Computed values

Task: estimate the r2SCAN-D4/SMD//B3LYP-D4 result for the aqueous reaction Si(OH)2(CH3)(OSiH3) + H2O → Si(OH)3(CH3) + SiH3(OH) (undissociated molecules at 1 mol/L in pure water, no explicit solvent) (remark: checked against only a few measurements).
Answer: Gibbs free energy of reaction at 25 °C 4.0 kJ mol⁻¹

Q: What does HISS give for low-density a-InGaZnO4 containing one V_O, ρ = 5.24 g cm⁻³ (remark: a learned potential made the glass; leaves out levels buried in the valence band)?
A: The standard deviation across sites of the occupied Kohn–Sham defect state energy, in the 0 charge state is 0.29 eV.

Task: estimate the RPBE//rev-vdW-DF2 result for the dissociation step Si3H8(a) → SiH3SiH2(a) + SiH3(a) on the Si-terminated CoSi2(111) slab with extra Si preadsorbed at an areal density of 16.1 nm⁻² (surface cell area 1.12 nm²) (remark: not checked against measurements).
Answer: ΔEr (each adsorbed species calculated separately) -1.05 eV

Q: What does DD-r2SCAN give for an Al-vacancy complex (Al_{C}–V_{C}) in C (space group Fd-3m, #227) (lowest-energy structure taken separately for each charge)?
A: The lowest eigenvalue of the elastic dipole tensor in charge state 0 (positive for lattice expansion) is -5.2 eV, the intermediate eigenvalue of the elastic dipole tensor in charge state 0 (positive for lattice expansion) is 20.2 eV and the P1 in the 0 charge state (elastic dipole principal values ordered P1 ≥ P2 ≥ P3, positive for dilatation of the crystal) is 28.3 eV.

Task: estimate the scalar-relativistic CCSD(T) result for a free pair of neutral phosphorus and molybdenum atoms (lowest-lying state found, central collision (b = 0), energy in the centre-of-mass frame) (remark: not checked against measurements).
Answer: distance of closest approach r0 at E = 3000 eV 0.3584 Å

Q: What does rev-vdW-DF2 give for H2O* → OH* + H* on Mo(111) (remark: this method missed its lab check)?
A: The activation energy (Ea) relative to the adsorbed reactant state is 0.47 eV and the transition-state level on the energy profile, with the gas-phase reactant as zero is -0.30 eV.

Task: estimate the harmonic transition-state theory on rev-vdW-DF2 result for SiClI* dissociation to SiI* + Cl* over the hexagonal MoSi2(10-11) surface with Si termination (remark: this method missed its lab check on barriers).
Answer: log₁₀(k_−1/s⁻¹), reverse step, per site with θ = 1 for each reacting adsorbate, T = 300 °C 6.5

Q: What does r2SCAN+rVV10//PBE0-D3(BJ) give for the gas-phase reaction Al(EtCp)Cl2 → Al(cyclo[C(CH2)CHCHCHCH])Cl2 + CH3 (remark: not checked against measurements)?
A: The molar enthalpy of reaction at 298 K is 297.0 kJ mol⁻¹.

Task: estimate the DFT-PBEsol result for Si-site Cl (Cl_{Si}) in TaSi2 (space group P6_222, #180) (remark: not checked against measurements).
Answer: ΔEf relative to the most stable Cl site (Ta-rich limit set by E_f = 0 for a native defect) 0.00 eV, ΔEf relative to the most stable Cl site (Si-rich limit set by E_f = 0 for a native defect) 1.45 eV and defect formation energy relative to the lowest-energy Cl site, with chemical potentials halfway between their extremes 0.00 eV

Task: estimate the r2SCAN + a Boltzmann size-effect model result for ZrIr (space group Cmcm) ((110) top surface, current in that plane and perpendicular to [001], single crystal with fully diffuse surfaces) (remark: not checked against measurements; its bulk resistivity comes from a calculation that missed its lab check).
Answer: ρ(295 K) of a square wire, w = h = 5 nm 155 micro-ohm cm, ρ(295 K) of a square wire, w = h = 10 nm 98.6 micro-ohm cm and ρ(295 K) of a square wire, w = h = 20 nm 69.5 micro-ohm cm

Q: What does DFT (r2SCAN) give for an N vacancy near the interface of Si3N4 deposited on the polar faces of Al0.25Ga0.75N (1.2 Å into the amorphous Si3N4 from interface 1, the metal face, (0001), of Al0.25Ga0.75N against Si3N4, total charge +1, reaction: the N vacancy + H2 → 2 H on its cations) (remark: one path at one site in one model; only H's modes are counted; not checked against measurements)?
A: The ZPE correction to the forward barrier (H) is -0.040 eV, the ΔZPE of the forward barrier for D is -0.028 eV, the ZPE correction to the reverse activation energy (H) is -0.089 eV, the change in reverse barrier height due to zero-point energy, D case is -0.063 eV, the zero-point vibrational energy (ZPVE) correction to the energy of reaction, with H is 0.049 eV and the ΔE_ZPE (reaction, D) is 0.035 eV.

Q: What does DFT (r2SCAN) give for the Cu adatom on Al/Cu-terminated θ-CuAl2(101) (lowest-energy displacement pattern found for the top atoms in the termination's own unit cell) (remark: this method missed its lab check on pure metals' adatoms; its lowest form is Cu on Al's site plus Al adatom; a lower path may exist; this form of the face wouldn't be stable in equilibrium; the path runs obliquely to this direction)?
A: The migration barrier along [-1-11] is 1.16 eV, the Q∥ (E_f + Em) for diffusion parallel to [-1-11], stoichiometric crystal at 300 °C is 1.36 eV, the diffusion barrier along [-1-11] measured from the lowest-energy metastable state on the pathway is 0.85 eV, the energy barrier to migration at right angles to [-1-11] is 1.16 eV, the total activation energy of diffusion (E_form + E_mig), direction perpendicular to [-1-11], stoichiometric crystal at 300 °C is 1.36 eV and the energy barrier for migration transverse to [-1-11] from the lowest metastable minimum on the path is 0.85 eV.

Task: estimate the r2SCAN+rVV10//rev-vdW-DF2 result for a (211) slab of RuSi (space group Pm-3m, #221) (remark: not checked against measurements).
Answer: γ_surf 2.37 J m-2

Q: What does harmonic transition-state theory on optB88-vdW//rev-vdW-DF2 give for the reaction cyclo[CH(CH2CH3)CH2CH2CH2CH2]* → cyclo[C(CH2CH3)CH2CH2CH2CH2]* + H* on Si-terminated NiSi2(111) (remark: the same calculation in rev-vdW-DF2 missed its lab check on barriers)?
A: The log10 kf(200 °C) in s⁻¹ is -4.2, the log10 kf(300 °C) in s⁻¹ is -1.4, the log10 kf(400 °C) in s⁻¹ is 0.7, the log₁₀(k_−1/s⁻¹), reverse step, per site with θ = 1 for each reacting adsorbate, T = 300 °C is -2.6 and the log10 of the reaction probability per incident gas molecule at 300 °C is -12.6.

Task: estimate the DFT-PBEsol result for a single Ru adatom on one pseudomorphic layer of Co grown on Cu(111) (remark: the added element's arrangement is assumed).
Answer: d_min(adatom–Co) at the saddle point of the lowest-energy hopping path 2.25 Å, saddle-point height over the outermost atom of the clean surface, lowest-energy hopping path 1.63 Å, Bader charge at the saddle point for the most favorable hop -0.08 e and abs(μ_spin) on the adatom (Hirshfeld, easiest-hop saddle) 1.96 μB

Q: What does r2SCAN+rVV10 give for an adatom of Au on free-standing monolayer MoS2 (2H) under 2% biaxial tension (remark: not checked against measurements)?
A: The binding energy of the free neutral atom to the sheet (positive if bound) is 1.06 eV.

Q: What does LAK on r2SCAN geometries give for a Zn atom (bonded to 4 O at 1.94 to 2.05 Å) in amorphous In-Ga-Zn-O (In:Ga:Zn = 2:1:1) (quenched, defect-free, sample ID 4) (remark: such values missed their lab check; a learned potential made the glass)?
A: The ⁶⁷Zn NMR quadrupolar coupling parameter C_Q is 25.1 MHz.

Q: What does ωB97M-V//PBE0-D3(BJ) give for gaseous SnCp2?
A: The ground-state 2S+1 is 1.

Task: estimate the rev-vdW-DF2 result for Al(C2H5)2Cl* ⟶ Al(C2H5)2* + Cl* at the Al-terminated (110) facet of γ-phase TiAl (remark: a reactant or product has no intact minimum).
Answer: Al-Cl bond length in the transition state (breaking bond) 3.17 Å, magnitude of the imaginary vibrational wavenumber at the saddle point, slab kept rigid 50 1/cm, net Bader charge of the adsorbate at the transition state -1.34 e and ZPVE correction to the forward barrier height -0.01 eV

Task: estimate the PBEsol on HSE06 geometries result for interstitial W in wurtzite GaN (space group P63mc) (charge +3, spin 1/2, about Cs symmetry, nucleus: Ga with 4 N at 1.86 to 2.12 Å and 1 Ga at 2.48 Å, 3.29 Å from the atom with the most spin, mean of 2 alike) (remark: the isotropic part lacks core polarization).
Answer: A_iso(⁶⁹Ga) 99.1 MHz and b(⁶⁹Ga) (axial hf term, A∥ = a + 2b) 3.91 MHz

Task: estimate the PBE0-D3(BJ)/SMD//B3LYP-D4 result for the aqueous cleavage of the Si-H bond of Si(SiH3)3-H (a cluster model of silicon) by HF with H3O⁺ (microsolvated by 3 additional H2O, c(preassociated etchant) = 1 mol/L, direct path without an adduct) (remark: this method missed its lab check).
Answer: ΔG of the reactant complex vs. separated reactants (25 °C) 32.0 kJ mol⁻¹, ΔG(separated reactants → TS) at 25 °C for Si–H rupture accompanied by Si–F formation and 3 H transfers 113.5 kJ mol⁻¹ and Gibbs free energy change from the separated reactants to the product complex at 25 °C -8.6 kJ mol⁻¹

Task: estimate the r2SCAN+rVV10 result for adsorbed MoCl5 on a bare monoclinic ZrO2 (-111) surface (molecularly adsorbed at 0.75 per nm²) (remark: at best metastable, as a reacted form is lower in r2SCAN+rVV10).
Answer: shortest bond length between an Cl atom of the adsorbate and an Zr atom of the surface 2.68 Å, shortest bond length between an Mo atom of the adsorbate and an O atom of the surface 1.79 Å and largest Mo-Cl bond length change upon adsorption 0.305 Å

Q: What does PBEsol ΔSCF on r2SCAN+rVV10 geometries give for a C atom (in C4MoO4; bonded to O and Mo, and to Ir of the surface) of reacted Mo(CO)6 (split into C4MoO4 (on Ir) and 2 × CO (on Ir)) on adsorbate-free Ir(111) (areal coverage of 0.98 per square nanometer) (remark: not checked against measurements; other products may be lower)?
A: The chemical shift ΔEb of the C 1s photoelectron line after adding the work function of the surface without adsorbates, taking C attached to O and Mo in gas-phase Mo hexacarbonyl as zero is -2.26 eV.

Q: What does PBE0-D3(BJ)//ωB97X-D3(BJ) give for the gas-phase dissociation InCl2(NEtMe) → InCl2 + NEtMe (remark: not checked against measurements)?
A: The 0 K bond dissociation energy is 2.20 eV.